Calculated properties

Pd3AuIn (Cmcm), (100) surface, 9.2 Å film by r2SCAN -> surface energy 1.2 J/m2
ScY<sub>3</sub>O<sub>6</sub> (Cmc2<sub>1</sub>, orthorhombic), neutral antisite Y on the Sc sublattice, 40-site supercell, all Δμ = 0 relative to the elemental phases by rVV10 (remark: doubtful: it includes the strain energy of another functional's geometry) -> formation energy 0.5 eV
RuV<sub>3</sub> (Fm-3m, cubic), neutral missing Ru atom, 32-atom supercell by r2SCAN -> average outward displacement of the defect's nearest neighbors -0.073 Å, maximum displacement of a host atom from its unrelaxed position 0.073 Å
AlRu<sub>2</sub>Ta<sub>3</sub> (P4/mmm, tetragonal) by PBEsol -> elastic constant C<sub>33</sub> 255.8 GPa, elastic constant C<sub>44</sub> 84.81 GPa, Voigt-Reuss-Hill Poisson ratio ν<sub>VRH</sub> 0.318, longitudinal acoustic velocity (polycrystalline average) 4.840 km s⁻¹, aggregate shear-wave velocity V<sub>S</sub> 2.498 km s⁻¹, Debye temperature from elastic wave velocities 330.6 K
(11-20) Al<sub>4</sub>InN<sub>2</sub>P<sub>3</sub> surface (R3m, rhombohedral), 7.3 Å thick film by r2SCAN -> IP 5.5 eV
Ba2ZrRhO6 (Fm-3m) by r2SCAN -> N(E) within ~0.4 eV of E<sub>F</sub> 0.362 states/eV per atom, degree of spin polarisation around E<sub>F</sub> -60.34 %, largest atomic spin magnetic moment 0.581 μ_B
RuIr3 (P63/mmc), (10-10) surface, 9.4 Å film by SG4 -> E<sub>vac</sub> − E<sub>F</sub> 5.4 eV
K2MgH4 (I4/mmm), (100) surface, 10.0 Å film by HSE12s -> calculated electronic band gap 3.4 eV
(10-10) Pd<sub>2</sub>Co<sub>3</sub>Fe surface (P-3m1, trigonal), 9.0 Å thick film by HSEsol -> net spin moment 1.6 μB per atom
Al<sub>3</sub>Pt<sub>2</sub> (P-3m1, trigonal), substitutional Sc on the Pt site, sublattice concentration 1/18 by r2SCAN -> length of lattice vector a 4.246 Å, length of lattice vector c 5.203 Å, avg. dopant–NN distance (11 neighbors) 2.824 Å, relative change in volume per atom 1.949 %
HfPt<sub>3</sub>La<sub>2</sub>Ge<sub>4</sub> (P-4m2, tetragonal) by r2SCAN+SOC -> N(E) within ~0.4 eV of E<sub>F</sub> 0.350 states/eV per atom
Y<sub>5</sub>La<sub>3</sub>O<sub>12</sub> (Pm, monoclinic) by HSE06 -> formation enthalpy -3.6 eV/atom
Cu<sub>5</sub>Pd<sub>5</sub>B<sub>2</sub> (F-43m, cubic), neutral O in an interstitial position, 24-site supercell, all Δμ = 0 relative to the elemental phases by MACE-MPA-0 (machine-learned potential) -> formation energy -0.1 eV
Sr2Ni3, (110) film, about 9 Å thick, with Ca for the outermost Sr by HSE06 -> N(E) within ~0.2 eV of E<sub>F</sub> 0.484 states/eV per atom
CrAl2 (I41/amd), (001) surface, 5.8 Å film by r2SCAN -> mean nearest-neighbor separation 2.713 Å, height difference between the highest and lowest nuclei in the film 4.149 Å, shortest interatomic contact 2.707 Å
(110) ZnHgSSe surface (P222<sub>1</sub>, orthorhombic), 16.3 Å thick film by Stillinger-Weber (force field) -> surface energy 0.8 J/m2